DFT results

Nb2GeO6 in C2/c
functional: r2SCAN
mean distance d<sub>avg</sub> of the 4 nearest atoms from the Ge site: 2.114 angstrom